Computed values

- Mg2HgZnSe4 (P3m1), at the lattice parameters of Mg2HgZnS4: DD-PBE0 calculated minimum vertical band gap 2.071 eV